Relaxed structures from a DFT study of these cases:
- an N dangling bond (backed by two Si) with Se in place of the N near the interface of Si3N4 on the polar faces of GaN
- an N dangling bond (backed by two Si) near the interface of Si3N4 on the polar faces of GaN

They can include metastable forms and reference structures, such as a clean host or a free molecule. Learned potentials proposed many of the starting structures, and made any amorphous part.

A periodic cell (Ga75H20N145SeSi50, charge +4), relaxed in r2SCAN:
291
Lattice="11.4786 0 0 -0.4415 11.4701 0 -0.2932 -0.2245 23.9293" pbc="T T T"
H 7.252 10.276 0.015
N 10.144 1.244 0.443
N 0.003 6.666 0.584
N 9.172 4.419 0.7
N 6.976 1.978 0.823
N 6.117 4.993 0.777
N 2.154 8.868 0.824
N 10.52 9.65 0.78
N 4.28 11.106 0.77
N 1.668 0.457 0.916
N 3.828 2.725 0.856
N 0.738 3.583 0.87
N 3.033 5.783 0.94
N 8.283 7.364 0.937
N 5.246 8.089 0.887
N 7.401 10.408 1.004
Ga 8.73 2.514 1.268
Ga 9.211 10.979 1.324
Ga 6.517 0.267 1.449
Ga 0.355 1.71 1.388
Ga 5.676 3.192 1.432
Ga 4.763 6.282 1.428
Ga 1.745 7.062 1.4
Ga 10.1 7.864 1.378
Ga 0.817 10.167 1.39
Ga 3.389 0.915 1.483
Ga 2.555 4.064 1.5
Ga 10.926 4.898 1.453
Ga 7.834 5.573 1.481
Ga 3.905 9.349 1.492
Ga 6.981 8.621 1.568
N 0.346 1.74 3.347
N 8.785 2.504 3.268
N 10.093 7.849 3.324
N 9.208 10.937 3.294
N 6.522 0.195 3.396
N 3.461 0.946 3.417
N 5.645 3.257 3.38
N 2.561 4.004 3.425
N 10.955 4.834 3.359
N 7.862 5.548 3.391
N 4.797 6.313 3.384
N 1.684 7.088 3.362
N 3.9 9.365 3.407
N 0.806 10.127 3.353
N 6.988 8.609 3.465
Ga 1.671 0.448 4.007
Ga 10.074 1.229 3.996
Ga 7.005 1.989 3.969
Ga 3.895 2.731 4.046
Ga 0.787 3.511 4.014
Ga 9.197 4.267 3.994
Ga 6.094 5.029 4.03
Ga 3.015 5.808 4.009
Ga -0.068 6.604 4.033
Ga 8.338 7.334 4.028
Ga 2.118 8.864 4.026
Ga 10.515 9.646 3.979
Ga 7.446 10.421 4.008
Ga 5.219 8.084 4.062
Ga 4.339 11.15 4.064
N 10.088 1.209 5.95
N 7.003 1.974 5.933
N 9.21 4.262 5.937
N 10.526 9.633 5.931
N 1.685 0.441 5.972
N 3.896 2.727 5.993
N 0.806 3.497 5.96
N 6.106 5.021 5.966
N 3.017 5.789 5.96
N -0.068 6.57 5.971
N 8.338 7.33 5.961
N 5.22 8.076 5.991
N 2.126 8.857 5.969
N 7.45 10.398 5.955
N 4.339 11.145 6.007
Ga 6.563 0.192 6.592
Ga 3.443 0.946 6.628
Ga 0.37 1.719 6.617
Ga 8.763 2.48 6.58
Ga 5.674 3.232 6.59
Ga 2.57 4.011 6.608
Ga 10.974 4.777 6.594
Ga 7.881 5.54 6.564
Ga 4.778 6.284 6.611
Ga 1.708 7.067 6.603
Ga 10.097 7.862 6.6
Ga 7 8.607 6.575
Ga 3.891 9.348 6.607
Ga 0.802 10.127 6.614
Ga 9.214 10.895 6.601
N 8.766 2.475 8.528
N 5.67 3.216 8.547
N 10.997 4.765 8.546
N 7.88 5.539 8.501
N 1.723 7.053 8.545
N 10.11 7.874 8.548
N 6.997 8.596 8.518
N 6.56 0.168 8.558
N 3.449 0.936 8.612
N 0.385 1.71 8.59
N 2.578 3.991 8.572
N 4.783 6.257 8.56
N 3.897 9.321 8.55
N 0.818 10.109 8.584
N 9.223 10.882 8.558
Ga 9.207 4.276 9.119
Ga -0.054 6.575 9.136
Ga 8.337 7.325 9.115
Ga 5.241 8.047 9.139
Ga 4.347 11.092 9.136
Ga 1.67 0.406 9.23
Ga 10.082 1.2 9.179
Ga 7.008 1.958 9.162
Ga 3.907 2.742 9.189
Ga 0.831 3.491 9.241
Ga 6.135 4.999 9.154
Ga 3.014 5.768 9.217
Ga 2.138 8.822 9.211
Ga 7.46 10.36 9.168
Ga 10.543 9.642 9.267
N 9.205 4.308 11.045
N 8.351 7.338 11.034
N 10.073 1.205 11.119
N 7.018 1.937 11.128
N 6.148 4.952 11.115
N -0.053 6.601 11.058
N 5.253 7.997 11.082
N 7.456 10.347 11.136
N 4.313 11.037 11.119
N 3.914 2.712 11.214
N 0.837 3.495 11.25
N 3.012 5.734 11.185
N 2.159 8.779 11.169
N 1.688 0.378 11.258
N 10.565 9.697 11.301
Ga 3.472 0.896 11.525
Ga 10.959 4.839 11.644
Ga 6.537 0.131 11.66
Ga 8.799 2.533 11.681
Ga 5.714 3.186 11.742
Ga 7.887 5.588 11.709
Ga 4.805 6.205 11.714
Ga 10.094 7.858 11.724
Ga 7.009 8.548 11.691
Ga 3.937 9.215 11.743
Ga 0.334 1.692 11.848
Ga 1.676 6.999 11.812
Ga 9.155 10.957 11.843
Ga 2.594 3.995 11.959
Ga 0.923 10.029 11.976
H 0.183 1.553 13.388
N 6.254 0.067 13.497
N 8.998 2.909 13.539
N 10.784 5.175 13.582
N 8.079 5.729 13.636
N 4.986 6.039 13.634
N 10.003 7.788 13.63
N 6.985 8.235 13.587
N 4.071 8.619 13.74
H 3.614 1.361 13.755
N 1.424 7.017 13.755
N 9.127 -0.059 13.902
N 5.678 3.116 13.894
N 3.002 4.052 13.902
N 1.568 9.694 13.91
H -0.017 4.518 13.987
H 6.634 3.465 14.065
Si 9.16 4.532 14.083
Si 8.405 7.376 14.142
H 4.266 9.547 14.141
Si 5.506 7.558 14.193
Si -0.22 6.795 14.265
H 0.417 2.718 14.437
Si 4.589 4.573 14.37
Si 5.921 1.386 14.55
Si 2.4 8.245 14.468
H 9.429 10.92 14.46
Si 7.073 11.113 14.587
Si 8.978 1.659 14.683
N 1.604 0.688 15.183
Si 3.268 1.113 15.213
N 0.526 3.425 15.171
Si 0.867 10.482 15.178
N 7.439 1.323 15.334
Si 2.11 3.943 15.342
N 4.827 0.528 15.734
N 10.678 10.666 15.654
N 9.193 4.293 15.76
N 10.184 1.82 15.921
N 5.697 7.613 15.907
N 8.466 7.816 15.851
N 6.624 10.142 15.896
N -0.388 6.77 16.024
N 4.644 4.663 16.101
N 3.078 2.569 16.206
Si 10.606 3.462 16.22
N 2.812 8.007 16.172
Si 0.009 0.818 16.258
H 8.984 5.083 16.355
Si 7.046 8.554 16.433
N 1.955 5.263 16.454
N 1.251 9.986 16.825
Si 9.791 7.555 16.896
Si 4.389 7.96 16.89
Si 5.324 10.892 16.857
H 6.398 2.084 17.107
Si 4.472 3.281 17.122
Si 3.476 5.443 17.201
Si 0.48 5.768 17.187
Si -0.387 10.166 17.262
N 4.234 9.644 17.434
Se 2.109 1.534 17.586
Si 2.505 9.195 17.555
N 11.073 4.227 17.657
N 5.643 2.297 17.764
H 6.801 6.027 17.857
N 10.272 8.901 17.925
N -0.154 0.251 18.011
N 6.868 0.117 18.148
N 9.387 6.434 18.117
N 4.111 6.728 18.101
N 7.072 8.759 18.147
N 3.527 4.123 18.292
H 8.846 2.139 18.533
N 0.589 6.766 18.618
Si 7.915 5.981 18.814
Si 7.37 10.353 18.863
N 9.677 2.21 19.12
Si 10.064 3.904 19.096
Si 5.946 1.237 19.171
Si 2.615 3.032 19.162
N 2.105 8.891 19.294
Si 10.364 0.68 19.435
N 8.355 4.419 19.361
Si 10.546 6.545 19.398
N 8.968 10.678 19.498
Si 10.094 9.318 19.617
Si 6.494 8.143 19.722
Si 4.285 6.298 19.843
N 4.96 -0.04 19.935
Si 1.601 7.319 19.942
N 3.791 2.34 20.126
N 1.248 3.152 20.137
N 10.899 5.028 20.13
N 5.437 4.904 20.189
N 2.557 5.917 20.31
N 7.496 6.881 20.261
N 9.868 7.809 20.336
N 4.885 7.945 20.278
N 6.625 9.779 20.306
N 2.112 0.39 20.422
N 6.398 2.459 20.384
Si 7.128 4.022 20.463
Si 1.699 10.115 20.523
N -0.036 9.905 20.568
Si 1.076 4.773 20.728
Si 3.748 0.76 20.782
Si 4.915 3.367 20.788
Si 4.763 9.759 20.794
Si 1.1 1.617 21.105
H -0.414 10.677 21.134
N 10.974 0.941 21.155
Si 8.666 7.401 21.504
H 0.134 8.27 21.524
N 0.66 7.398 21.565
N 3.102 9.935 21.634
Si 7.234 10.132 21.913
N 8.337 0.321 22.134
N 7.357 4.301 22.193
N 8.175 8.784 22.331
H 7.527 0.877 22.434
N 4.505 3.648 22.433
N 0.753 4.888 22.419
N 9.521 6.062 22.393
N 5.499 10.175 22.386
N 4.042 0.959 22.459
Si 9.779 1.279 22.517
N 10.116 3.059 22.526
N 1.647 2.297 22.597
H 5.49 6.134 22.573
Si -0.203 6.291 22.714
Si 8.957 4.416 22.863
Si 5.782 4.739 22.961
Si 4.025 10.85 22.952
Si 3.417 2.42 23.07
Si 0.352 3.375 23.084
H 1.913 8.628 23.731
H 10.146 9.399 23.69
H 5 7.913 23.796
H 7.936 7.279 23.856

A periodic cell (Ga75H20N145SeSi50), relaxed in r2SCAN:
291
Lattice="11.4786 0 0 -0.4415 11.4701 0 -0.2932 -0.2245 23.9293" pbc="T T T"
H 7.235 10.326 0.033
N 10.166 1.25 0.45
N 0.034 6.655 0.557
N 9.19 4.424 0.695
N 7.001 1.98 0.812
N 6.149 5 0.791
N 2.175 8.871 0.837
N 10.547 9.656 0.785
N 4.316 11.092 0.819
N 1.696 0.451 0.85
N 3.846 2.737 0.879
N 0.762 3.594 0.865
N 3.063 5.792 0.873
N 8.312 7.374 0.934
N 5.271 8.089 0.903
N 7.426 10.42 1.02
Ga 8.746 2.516 1.259
Ga 9.239 10.99 1.319
Ga 0.411 1.696 1.365
Ga 5.703 3.188 1.426
Ga 10.95 4.9 1.435
Ga 4.758 6.274 1.425
Ga 1.79 7.045 1.372
Ga 10.139 7.863 1.356
Ga 0.85 10.2 1.387
Ga 6.54 0.289 1.466
Ga 3.383 0.914 1.468
Ga 2.587 4.106 1.486
Ga 7.859 5.581 1.475
Ga 3.923 9.341 1.511
Ga 7.004 8.63 1.562
N 0.362 1.753 3.341
N 8.803 2.518 3.276
N 10.111 7.861 3.315
N 9.226 10.95 3.299
N 6.54 0.208 3.414
N 3.48 0.958 3.416
N 5.662 3.272 3.382
N 2.575 4.016 3.423
N 10.97 4.848 3.352
N 7.882 5.563 3.392
N 4.819 6.327 3.392
N 1.697 7.101 3.356
N 3.914 9.37 3.425
N 0.821 10.134 3.362
N 7.008 8.623 3.466
Ga 1.686 0.461 3.989
Ga 10.098 1.248 3.991
Ga 7.02 2.008 3.966
Ga 3.906 2.745 4.033
Ga 0.806 3.521 4.002
Ga 9.216 4.279 3.989
Ga 6.108 5.042 4.026
Ga 3.029 5.82 3.991
Ga -0.047 6.616 4.021
Ga 8.358 7.348 4.021
Ga 2.125 8.872 4.026
Ga 10.537 9.659 3.975
Ga 7.464 10.437 4.008
Ga 5.236 8.091 4.063
Ga 4.349 11.166 4.061
N 7.012 1.994 5.934
N 9.219 4.282 5.937
N 10.534 9.653 5.933
N 1.691 0.462 5.96
N 10.098 1.23 5.953
N 3.905 2.749 5.981
N 0.812 3.517 5.955
N 6.118 5.04 5.965
N 3.026 5.812 5.952
N -0.062 6.59 5.965
N 8.348 7.351 5.959
N 5.232 8.099 5.994
N 2.133 8.88 5.972
N 7.459 10.418 5.958
N 4.347 11.164 6.002
Ga 6.564 0.213 6.595
Ga 3.449 0.971 6.619
Ga 0.384 1.738 6.62
Ga 8.769 2.498 6.582
Ga 5.676 3.25 6.59
Ga 2.58 4.03 6.6
Ga 10.984 4.795 6.59
Ga 7.888 5.56 6.563
Ga 4.787 6.305 6.602
Ga 1.716 7.09 6.595
Ga 10.107 7.885 6.6
Ga 7.008 8.629 6.575
Ga 3.899 9.374 6.609
Ga 0.813 10.156 6.618
Ga 9.222 10.916 6.603
N 8.764 2.499 8.53
N 5.668 3.24 8.539
N 10.996 4.793 8.539
N 7.881 5.567 8.499
N 4.79 6.289 8.547
N 1.72 7.085 8.535
N 10.111 7.905 8.548
N 6.999 8.624 8.516
N 3.897 9.354 8.546
N 6.552 0.193 8.554
N 3.448 0.968 8.572
N 0.392 1.731 8.59
N 2.58 4.02 8.556
N 0.821 10.147 8.587
N 9.222 10.909 8.559
Ga 9.208 4.303 9.118
Ga -0.052 6.602 9.136
Ga 8.338 7.355 9.118
Ga 5.237 8.081 9.139
Ga 10.09 1.228 9.182
Ga 6.997 1.982 9.169
Ga 3.899 2.751 9.211
Ga 0.836 3.516 9.235
Ga 6.13 5.019 9.153
Ga 3.016 5.799 9.2
Ga 2.139 8.856 9.213
Ga 7.452 10.393 9.171
Ga 4.319 11.139 9.164
Ga 1.707 0.443 9.273
Ga 10.549 9.679 9.277
N 9.199 4.34 11.038
N 8.346 7.372 11.033
N 10.064 1.239 11.117
N 6.996 1.962 11.132
N 6.142 4.982 11.105
N 3.008 5.793 11.148
N -0.061 6.631 11.054
N 5.247 8.037 11.076
N 7.443 10.38 11.131
N 4.28 11.086 11.097
N 3.896 2.751 11.166
N 0.83 3.527 11.23
N 2.152 8.819 11.165
N 1.713 0.423 11.251
N 10.557 9.735 11.305
Ga 10.959 4.863 11.643
Ga 6.494 0.147 11.662
Ga 8.776 2.562 11.672
Ga 7.873 5.617 11.706
Ga 4.798 6.243 11.711
Ga 10.092 7.894 11.729
Ga 6.999 8.582 11.696
Ga 3.934 9.276 11.741
Ga 3.487 0.953 11.846
Ga 0.349 1.711 11.836
Ga 5.67 3.212 11.753
Ga 1.674 7.041 11.81
Ga 2.604 4.043 11.922
Ga 9.134 10.995 11.852
Ga 0.933 10.092 11.981
H 3.715 1.089 13.421
H 0.181 1.554 13.37
N 6.17 -0.002 13.489
N 8.939 2.946 13.523
N 10.782 5.187 13.575
N 8.073 5.763 13.624
N 5.008 6.08 13.614
N 9.991 7.807 13.628
N 6.977 8.27 13.588
N 1.399 7.082 13.737
N 4.054 8.661 13.734
N 2.951 4.242 13.805
N 9.053 -0.024 13.889
N 5.594 3.117 13.857
N 1.553 9.762 13.906
H -0.026 4.523 13.992
H 6.561 3.4 14.067
Si 9.142 4.56 14.071
Si 8.392 7.403 14.142
H 4.247 9.594 14.128
Si 5.49 7.594 14.196
Si -0.227 6.816 14.26
H 0.43 2.67 14.435
Si 4.551 4.623 14.365
Si 5.707 1.328 14.512
Si 2.376 8.299 14.468
H 9.357 10.957 14.452
Si 6.998 11.138 14.582
Si 8.862 1.696 14.666
N 0.536 3.398 15.148
Si 0.816 10.511 15.179
N 7.303 1.346 15.263
Si 2.153 3.904 15.27
N 1.495 0.729 15.358
N 10.598 10.626 15.606
N 9.191 4.312 15.74
N 4.73 0.458 15.751
N 10.103 1.833 15.867
N 3.276 2.701 15.884
N 5.68 7.635 15.908
N 8.45 7.824 15.852
N 6.605 10.157 15.906
Si 3.073 1.069 15.994
N -0.402 6.763 16.009
N 4.686 4.759 16.102
Si -0.114 0.777 16.212
Si 10.603 3.452 16.173
N 2.799 8.014 16.156
H 9.016 5.1 16.349
N 1.953 5.242 16.41
Si 7.029 8.568 16.441
N 1.162 9.865 16.781
Si 9.784 7.551 16.891
Si 4.356 7.925 16.897
Si 5.278 10.869 16.871
Si 4.478 3.265 17.001
H 6.416 2.06 17.085
Si 3.451 5.37 17.215
Si 0.496 5.746 17.155
Si -0.453 10.164 17.231
N 4.214 9.602 17.471
N 11.069 4.199 17.615
Si 2.464 9.182 17.568
N 5.669 2.325 17.732
N -0.235 0.281 17.923
H 6.8 6.034 17.852
N 10.228 8.901 17.92
Se 2.686 0.715 18.119
N 9.388 6.412 18.092
N 4.068 6.683 18.103
N 6.836 0.102 18.166
N 3.468 3.97 18.224
N 7.063 8.76 18.154
H 8.777 2.134 18.602
N 0.595 6.758 18.582
Si 7.919 5.98 18.806
Si 7.363 10.349 18.881
N 9.651 2.202 19.119
Si 2.659 2.763 19.061
Si 10.064 3.885 19.06
Si 5.925 1.251 19.172
N 8.352 4.416 19.346
N 2.11 8.866 19.327
Si 10.365 0.676 19.399
Si 10.559 6.516 19.371
N 8.969 10.67 19.51
Si 10.1 9.297 19.625
Si 6.496 8.121 19.727
Si 4.271 6.284 19.837
Si 1.6 7.285 19.933
N 1.254 3.04 20.022
N 5.021 -0.036 20.054
N 10.919 4.989 20.083
N 5.419 4.908 20.186
N 3.76 2.338 20.27
N 2.552 5.87 20.276
N 7.5 6.861 20.256
N 9.899 7.777 20.315
N 4.89 7.926 20.28
N 6.642 9.75 20.33
N 6.387 2.481 20.374
Si 7.118 4.036 20.449
N -0.023 9.911 20.542
Si 1.103 4.678 20.644
Si 1.727 10.073 20.605
N 2.154 0.318 20.73
Si 4.903 3.385 20.809
Si 4.794 9.741 20.841
Si 3.8 0.752 20.905
N 10.978 0.94 21.146
Si 1.119 1.605 21.134
H -0.394 10.703 21.083
Si 8.7 7.38 21.475
H 0.149 8.247 21.511
N 0.701 7.392 21.565
N 3.164 9.871 21.704
Si 7.274 10.098 21.929
N 8.362 0.294 22.161
N 7.375 4.305 22.186
N 0.767 4.861 22.348
N 8.224 8.754 22.328
N 9.55 6.043 22.373
N 5.553 10.131 22.443
H 7.562 0.822 22.531
Si 9.804 1.269 22.506
N 10.133 3.049 22.534
N 4.545 3.659 22.468
N 4.13 0.955 22.565
N 1.684 2.34 22.591
H 5.533 6.14 22.588
Si -0.165 6.268 22.666
Si 8.981 4.409 22.847
Si 5.812 4.742 22.975
Si 4.078 10.823 23.003
Si 3.446 2.427 23.09
Si 0.386 3.384 23.076
H 1.948 8.646 23.745
H 10.178 9.412 23.694
H 5.012 7.923 23.813
H 7.966 7.298 23.851

A periodic cell (Ga75H20N145SeSi50, charge +1, net moment 1 μB), relaxed in r2SCAN:
291
Lattice="11.4786 0 0 -0.4415 11.4701 0 -0.2932 -0.2245 23.9293" pbc="T T T"
N 10.119 1.33 0.571
N 0.03 6.691 0.552
N 9.176 4.468 0.731
N 6.99 2.018 0.828
N 6.144 5.016 0.783
N 2.162 8.893 0.848
N 10.537 9.704 0.805
N 4.288 11.098 0.811
N 1.684 0.485 0.866
N 3.87 2.747 0.899
N 0.803 3.643 0.924
N 3.071 5.813 0.882
N 5.269 8.113 0.898
N 8.318 7.397 0.95
N 7.451 10.496 0.969
Ga 8.7 2.576 1.347
Ga 0.436 1.749 1.427
Ga 4.766 6.296 1.434
Ga 1.789 7.06 1.386
Ga 10.142 7.895 1.369
Ga 0.85 10.23 1.418
Ga 9.253 11.034 1.401
Ga 6.522 0.325 1.459
Ga 3.375 0.935 1.498
Ga 5.702 3.216 1.461
Ga 2.624 4.131 1.53
Ga 10.948 4.929 1.462
Ga 7.841 5.618 1.501
Ga 7.011 8.685 1.512
Ga 3.913 9.349 1.528
N 8.79 2.546 3.324
N 10.113 7.886 3.322
N 9.228 10.975 3.341
N 6.533 0.223 3.405
N 3.476 0.974 3.434
N 0.362 1.778 3.378
N 5.659 3.292 3.406
N 10.964 4.868 3.373
N 7.873 5.588 3.409
N 4.823 6.345 3.396
N 1.695 7.115 3.364
N 7.008 8.662 3.425
N 3.91 9.385 3.433
N 0.821 10.155 3.38
N 2.584 4.035 3.453
Ga 1.686 0.477 4.023
Ga 10.095 1.278 4.029
Ga 7.007 2.021 3.995
Ga 0.81 3.55 4.03
Ga 9.208 4.311 4.02
Ga 6.104 5.061 4.049
Ga 3.034 5.842 4.01
Ga -0.05 6.636 4.037
Ga 8.35 7.381 4.016
Ga 2.122 8.884 4.041
Ga 10.541 9.675 4.004
Ga 7.453 10.457 4.023
Ga 3.907 2.759 4.063
Ga 5.245 8.111 4.058
Ga 4.346 11.178 4.072
N 1.687 0.47 5.981
N 10.094 1.242 5.976
N 7.003 1.997 5.951
N 3.902 2.753 6.001
N 0.81 3.527 5.974
N 9.213 4.294 5.957
N 6.114 5.047 5.98
N 3.024 5.821 5.963
N -0.068 6.599 5.974
N 8.342 7.365 5.954
N 5.234 8.107 5.987
N 2.129 8.886 5.982
N 10.532 9.661 5.95
N 7.452 10.427 5.964
N 4.342 11.17 6.007
Ga 6.557 0.216 6.61
Ga 3.446 0.975 6.636
Ga 0.382 1.746 6.641
Ga 8.759 2.508 6.599
Ga 5.671 3.257 6.608
Ga 2.578 4.038 6.615
Ga 10.979 4.804 6.605
Ga 7.881 5.575 6.573
Ga 4.785 6.315 6.612
Ga 1.711 7.094 6.604
Ga 10.1 7.89 6.61
Ga 7.004 8.635 6.584
Ga 3.9 9.376 6.611
Ga 0.811 10.162 6.637
Ga 9.216 10.923 6.615
N 8.752 2.496 8.541
N 10.989 4.787 8.547
N 7.875 5.568 8.504
N 1.713 7.074 8.537
N 6.994 8.617 8.518
N 3.896 9.346 8.543
N 6.543 0.186 8.561
N 3.442 0.962 8.585
N 0.387 1.726 8.605
N 5.661 3.237 8.552
N 2.575 4.014 8.567
N 4.784 6.284 8.552
N 10.105 7.9 8.553
N 0.818 10.145 8.601
N 9.213 10.904 8.564
Ga 9.2 4.301 9.122
Ga -0.06 6.595 9.14
Ga 8.332 7.35 9.127
Ga 5.234 8.073 9.144
Ga 10.079 1.222 9.185
Ga 6.985 1.973 9.178
Ga 3.893 2.746 9.22
Ga 0.829 3.513 9.243
Ga 6.126 5.016 9.161
Ga 3.012 5.792 9.205
Ga 2.139 8.843 9.205
Ga 7.444 10.385 9.174
Ga 4.311 11.129 9.167
Ga 1.703 0.44 9.288
Ga 10.541 9.672 9.28
N 9.189 4.327 11.039
N 8.341 7.357 11.04
N 10.048 1.223 11.115
N 6.977 1.937 11.137
N 6.138 4.966 11.11
N -0.071 6.611 11.056
N 5.245 8.016 11.078
N 2.154 8.785 11.145
N 7.429 10.36 11.128
N 4.263 11.064 11.098
N 3.888 2.737 11.175
N 0.819 3.512 11.234
N 3.004 5.77 11.151
N 1.71 0.414 11.28
N 10.549 9.721 11.302
Ga 10.945 4.844 11.646
Ga 6.479 0.12 11.663
Ga 8.756 2.548 11.66
Ga 7.867 5.603 11.713
Ga 4.792 6.221 11.712
Ga 10.088 7.879 11.727
Ga 6.993 8.565 11.7
Ga 3.928 9.249 11.74
Ga 3.493 0.94 11.845
Ga 0.329 1.698 11.833
Ga 5.664 3.199 11.761
Ga 1.665 7.014 11.799
Ga 9.117 10.978 11.847
Ga 2.59 4.024 11.923
Ga 0.935 10.058 11.948
H 3.852 1.115 13.431
H 0.091 1.579 13.362
N 6.116 -0.079 13.483
N 8.871 2.932 13.507
N 10.766 5.143 13.586
N 8.068 5.746 13.633
N 4.999 6.036 13.618
N 10 7.774 13.623
N 6.979 8.243 13.591
N 1.399 7.005 13.731
N 4.072 8.596 13.727
N 2.927 4.193 13.811
N 1.615 9.669 13.82
N 9 -0.053 13.857
N 5.569 3.09 13.856
H -0.039 4.485 13.992
H 6.536 3.357 14.085
Si 9.117 4.527 14.077
Si 8.401 7.383 14.138
H 4.248 9.535 14.116
Si 5.502 7.546 14.193
Si -0.23 6.774 14.257
H 0.382 2.682 14.382
Si 4.53 4.58 14.358
Si 2.398 8.215 14.433
H 9.326 10.931 14.403
Si 5.63 1.274 14.473
Si 8.796 1.665 14.627
Si 6.958 11.105 14.566
N 1.573 0.656 15.133
Si 0.857 10.432 15.054
N 7.24 1.31 15.231
N 0.517 3.318 15.175
Si 2.126 3.857 15.272
N 10.634 10.578 15.419
N 9.171 4.271 15.748
N 4.69 0.398 15.773
N 10.074 1.771 15.774
N 8.457 7.82 15.845
Si -0.044 0.771 15.928
Si 3.046 1.012 15.934
N 3.239 2.649 15.905
N 5.694 7.592 15.912
N 6.586 10.133 15.904
N -0.418 6.737 16.009
N 4.644 4.72 16.101
N 2.807 7.946 16.133
Si 10.56 3.378 16.178
H 9.027 5.074 16.346
N 1.906 5.198 16.404
Si 7.032 8.551 16.419
N 1.176 9.821 16.678
Si 9.791 7.571 16.884
Si 4.356 7.878 16.881
Si 5.257 10.82 16.865
Si 4.426 3.239 17.005
H 6.346 2.014 17.085
Si -0.436 10.229 17.099
Si 3.405 5.346 17.194
Si 0.45 5.7 17.154
Si 2.446 9.133 17.508
N 4.199 9.55 17.465
N 0.016 0.406 17.632
N 11.039 4.123 17.631
N 5.59 2.264 17.731
H 6.836 5.924 17.803
N 10.207 9 17.863
Se 2.376 0.697 18.072
N 9.401 6.422 18.091
N 4.055 6.641 18.088
N 7.077 8.749 18.141
N 6.783 0.053 18.185
N 3.412 3.954 18.226
H 10.528 1.591 18.551
N 0.582 6.764 18.558
Si 7.949 5.893 18.767
Si 7.343 10.336 18.894
Si 2.594 2.763 19.076
Si 10.104 3.801 19.114
Si 5.868 1.225 19.154
N 9.927 2.085 19.26
N 2.085 8.878 19.291
N 8.394 4.345 19.369
Si 10.561 6.529 19.374
Si 6.465 8.046 19.645
Si 10.086 9.374 19.571
N 8.931 10.723 19.571
Si 4.245 6.223 19.808
Si 1.591 7.292 19.904
N 4.934 -0.104 20.012
N 3.816 2.267 20.148
N 1.278 3.048 20.128
N 10.939 4.998 20.086
N 5.419 4.857 20.156
N 7.481 6.794 20.199
N 4.861 7.872 20.249
N 2.538 5.873 20.262
N 9.863 7.832 20.281
N 6.57 9.671 20.315
Si 9.68 0.806 20.382
N 6.395 2.426 20.38
Si 7.133 3.993 20.453
N -0.058 9.953 20.513
Si 1.663 10.089 20.562
N 2.112 0.336 20.749
Si 1.114 4.704 20.67
Si 4.905 3.341 20.781
Si 4.644 9.677 20.752
Si 3.76 0.733 20.885
H -0.409 10.728 21.091
Si 1.105 1.609 21.243
Si 8.696 7.282 21.405
N 0.678 7.423 21.522
H 0.119 8.272 21.451
N 11.02 0.909 21.56
H 7.653 1.346 21.733
N 3.071 9.838 21.682
N 8.588 0.942 21.762
Si 6.926 9.567 21.961
N 7.405 4.287 22.187
N 4.561 3.623 22.441
N 0.846 4.942 22.372
N 9.572 6.053 22.351
N 8.068 8.512 22.401
N 5.396 9.997 22.447
N 4.122 0.933 22.541
H 5.537 6.108 22.55
N 1.74 2.389 22.649
N 10.252 3.211 22.654
Si -0.142 6.31 22.664
Si 9.881 1.512 22.776
Si 9.002 4.461 22.89
Si 5.823 4.719 22.967
Si 3.958 10.789 23.003
Si 3.472 2.422 23.117
Si 0.488 3.488 23.141
H 10.219 9.496 23.714
H 4.965 7.925 23.808
H 1.925 8.664 23.756
H 7.982 7.294 23.863
H 7.117 10.371 23.893
